DFT results

At the DLPNO-CCSD(T)/CBS//B3LYP-D4 plus ωB97M-V/SMD solvation level, aqueous-phase scission of the silicon–oxygen bond in Si(OSiH3)(OH)F-OSiH3 (a molecular model for SiO2) by the OH⁻ ion (microsolvated by 3 extra waters, 1 mol/L etchant, associative route, not the most favorable path found) (remark: this method missed its lab check) shows a Gibbs free energy of activation ΔG‡ at 25 °C for the greatest climb from the reactants or any previously reached minimum of 74.0 kJ/mol.

According to r2SCAN-D4/SMD//B3LYP-D4, the aqueous cleavage of the Si-Si bond of SiH2(OH)-SiH2BH3⁻ (a cluster model of boron-doped silicon) by HF2⁻ (microsolvated by 3 extra waters, 1 mol/L etchant, associative route) (remark: this method missed its lab check; continuum solvation is poor at so high a charge) has a Gibbs free energy of activation ΔG‡ at 25 °C for the greatest climb from the reactants or any previously reached minimum of 115.1 kJ/mol and a log10 of the reaction rate per bond in 1/s from the Eyring equation at 25 °C with 1 M etchant of -7.4.

At the r2SCAN-D4/SMD//B3LYP-D4 level, the splitting of the silicon–hydrogen bond of SiH(GeH3)2–H (a cluster mimicking SiGe) by the HF2⁻ anion in water (microsolvated by 3 extra waters, 1 mol/L etchant, associative route) (remark: this method missed its lab check) shows a Gibbs free energy of activation ΔG‡ at 25 °C for the greatest climb from the reactants or any previously reached minimum of 69.5 kJ/mol and a log10 of the reaction rate per bond in 1/s from the Eyring equation at 25 °C with 1 M etchant of 0.6.

According to LC-ωPBE-D3(BJ)/SMD//B3LYP-D4, the oxidative attack of aqueous HO2⁻ on the Ge–Si bond of the Ge(SiH3)(OH)2–SiH3 cluster model of SiGe (microsolvated by 4 additional H2O, c(etchant) = 1 mol/L, oxidation in multiple steps) (remark: this method missed its lab check; ωB97M-V's barriers for Ge and SiGe are far above those from measured etch rates) has a Gibbs free energy of activation ΔG‡ at 25 °C for the greatest climb from the reactants or any previously reached minimum of 47.3 kJ/mol and a log10 of the reaction rate per bond in 1/s from the Eyring equation at 25 °C with 1 M etchant of 4.5.

At the ωB97M-V/C-PCM//B3LYP-D4 level, the aqueous cleavage of the Si-C bond of Si(CH2SiH3)(OH)2-CH2SiH3 (a cluster model of SiC or SiCO) by water (3 further explicit waters, in pure water, direct path with no adduct) (remark: this method missed its lab check) shows a Gibbs free energy of activation ΔG‡ at 25 °C for the greatest climb from the reactants or any previously reached minimum of 193.8 kJ/mol and a log10 of the pseudo-first-order Eyring rate constant per bond in s⁻¹ at 25 °C in pure water of -21.2.

According to PBE0-D3(BJ)/SMD//B3LYP-D4, the aqueous cleavage of the Si-H bond of Si(OH)-H on an edge of a ten-atom cage cut from silicon and capped with H, as on a (100) face (a cluster model of silicon) by OH⁻ (microsolvated by 3 extra waters, 1 mol/L etchant, associative route) (remark: this method missed its lab check) has a Gibbs free energy of activation ΔG‡ at 25 °C for the greatest climb from the reactants or any previously reached minimum of 71.7 kJ/mol and a log10 of the reaction rate per bond in 1/s from the Eyring equation at 25 °C with 1 M etchant of 0.2.

At the ωB97M-V/SMD//B3LYP-D4 level, the cleavage of the Si-N bond in Si(NHSiH3)(NH2)2-NH2 (a Si3N4 model cluster) by aqueous F⁻ (microsolvated by 3 extra waters, 1 mol/L etchant, associative route) (remark: this method missed its lab check; ωB97M-V's Si-N barriers are far below those from measured etch rates) shows a Gibbs free energy of activation ΔG‡ at 25 °C for the greatest climb from the reactants or any previously reached minimum of 69.9 kJ/mol, a log10 of the reaction rate per bond in 1/s from the Eyring equation at 25 °C with 1 M etchant of 0.5 and a base-10 logarithm of the second-order rate constant per bond in L/(mol·s) from the Eyring equation at 25 °C and infinite dilution of 0.5.

According to PBE0-D3(BJ)/SMD//B3LYP-D4, the oxidation of the Si–H bond in the silicon cluster model SiH(SiH3)2–H by aqueous Cl2 (single-step oxidation in 1 M etchant, 3 extra water molecules treated explicitly) (remark: this method missed its lab check) has a Gibbs free energy of activation ΔG‡ at 25 °C for the greatest climb from the reactants or any previously reached minimum of 44.3 kJ/mol and a log10 of the reaction rate per bond in 1/s from the Eyring equation at 25 °C with 1 M etchant of 5.0.

At the ωB97M-V/C-PCM//B3LYP-D4 level, aqueous-phase scission of the aluminum–oxygen bond in Al(OH)2(H2O)-OAl(OH)2(H2O) (a molecular model for Al2O3) by the H2PO4⁻ ion (explicit solvation by 3 extra H2O, etchant conc. 1 M, alternate mechanism to the lowest found, via initial addition of the new ligand to the metal) (remark: this method missed its lab check; the metal has fewer neighbors than in many solids, so may react far more easily than its film; the metal may hold too few waters; ωB97M-V's barriers on metals are below measured ones; forms with a further bridge, which can be much lower, were left out) shows a Gibbs free energy of activation ΔG‡ at 25 °C for the greatest climb from the reactants or any previously reached minimum of 40.3 kJ/mol.

At the r2SCAN-D4/SMD//B3LYP-D4 level, the aqueous cleavage of the Si-Si bond of SiH2(OH)-SiH2PH2 (a cluster model of phosphorus-doped silicon) by OH⁻ (microsolvated by 3 extra waters, 1 mol/L etchant, associative route) (remark: this method missed its lab check) shows a Gibbs free energy of activation ΔG‡ at 25 °C for the greatest climb from the reactants or any previously reached minimum of 53.5 kJ/mol and a log10 of the reaction rate per bond in 1/s from the Eyring equation at 25 °C with 1 M etchant of 3.4.

According to DLPNO-CCSD(T)/CBS//B3LYP-D4 plus ωB97M-V/SMD solvation, water-induced Si–Si bond scission in the Si(OH)3-SiH2OH cluster model of silicon in aqueous solution (associative reaction in pure water with 3 more waters included explicitly, alternative to the lowest route found) (remark: this method missed its lab check) has a Gibbs free energy of activation ΔG‡ at 25 °C for the greatest climb from the reactants or any previously reached minimum of 124.2 kJ/mol.

At the LC-ωPBE-D3(BJ)/SMD//B3LYP-D4 level, the aqueous oxidation of the Si-Si bond of Si(BH3⁻)(SiH3)(OH)-SiH3 (a cluster model of silicon with boron) by peracetic acid (3 further explicit waters, etchant at 1 mol/L, one-step oxidation) (remark: this method missed its lab check) shows a Gibbs free energy of activation ΔG‡ at 25 °C for the greatest climb from the reactants or any previously reached minimum of 131.3 kJ/mol and a log10 of the reaction rate per bond in 1/s from the Eyring equation at 25 °C with 1 M etchant of -10.2.

At the PBE0-D3(BJ)/SMD//B3LYP-D4 level, Si-C bond breaking by OH⁻ in the water-solvated Si(OH)F2-CH3 cluster model of a low-permittivity organosilicate (microsolvated by 3 extra waters, 1 mol/L etchant, associative route) (remark: this method missed its lab check) shows a Gibbs free energy of activation ΔG‡ at 25 °C for the greatest climb from the reactants or any previously reached minimum of 143.2 kJ/mol and a log10 of the reaction rate per bond in 1/s from the Eyring equation at 25 °C with 1 M etchant of -12.3.

According to ωB97M-V/C-PCM//B3LYP-D4, the Si-O bond-breaking step in the aqueous etch of Si(CH3)(OH)2-OSiH3 (low-k organosilicate glass cluster model) by two HF (3 additional explicit water molecules, 1 M preassociated etchant, associative pathway) (remark: this method missed its lab check) has a Gibbs free energy of activation ΔG‡ at 25 °C for the greatest climb from the reactants or any previously reached minimum of 77.9 kJ/mol and a log10(k_Eyring/s⁻¹) per bond at 25 °C with 1 mol/L pre-associated etchant of -0.9.

At the ωB97M-V/SMD//B3LYP-D4 level, the aqueous oxidation of the Si-Si bond of Si(AsH2)(SiH3)(OH)-SiH3 (a cluster model of silicon with arsenic) by peracetic acid (3 further explicit waters, etchant at 1 mol/L, multistep oxidation) (remark: this method missed its lab check) shows a Gibbs free energy of activation ΔG‡ at 25 °C for the greatest climb from the reactants or any previously reached minimum of 87.0 kJ/mol, a log10 of the reaction rate per bond in 1/s from the Eyring equation at 25 °C with 1 M etchant of -2.4 and a base-10 logarithm of the second-order rate constant per bond in L/(mol·s) from the Eyring equation at 25 °C and infinite dilution of -2.4.

According to ωB97M-V/SMD//B3LYP-D4, the aqueous cleavage of the Si-Si bond of SiH3-SiH3 (a cluster model of silicon) by acid hydrolysis with H3O⁺ (1 M etchant, +3 explicit H2O, direct reaction, no adduct formed) (remark: this method missed its lab check; probably too high, as the hydronium must stay beside the bond) has a Gibbs free energy of activation ΔG‡ at 25 °C for the greatest climb from the reactants or any previously reached minimum of 172.5 kJ/mol, a log10 of the reaction rate per bond in 1/s from the Eyring equation at 25 °C with 1 M etchant of -17.4 and a base-10 logarithm of the second-order rate constant per bond in L/(mol·s) from the Eyring equation at 25 °C and infinite dilution of -17.4.